r²SCAN+rVV10 gives HfCl4 adsorbed on a full inhibitor layer of CF3COOH (bound by CF3COOH → C2OF3* + O* + ½ H2; 3.4 per nm²) on W(110) (clean surface) (lateral cell area: 1.48 nm²) a shortest chlorine–tungsten distance, from the molecule to the surface of 2.59 angstrom, a shortest distance from the molecule's Hf to an inhibitor's O of 2.16 angstrom, a Hf height of the precursor above the pristine layer's top heavy atom of -0.3 angstrom and a net Bader charge of the adsorbed molecule of 0.16 e.